Simulation summary

With PBEsol ΔSCF on r2SCAN+rVV10 geometries, we obtain for a C atom (in a molecule with no bond to the surface; bonded to 2 F and C; one of 2 alike) of intact adsorbed hexafluorobutadiene on amorphous SiO2 with a surface OH density of 4.1 nm⁻² (coverage 0.69 per nm²) (remark: not checked against measurements; one small patch, and a learned potential made the glass; the surface is metastable, as it has a lower form) a C 1s BE shift (reference: C attached to C and 2 F in C4F6 vapor) of -0.70 eV.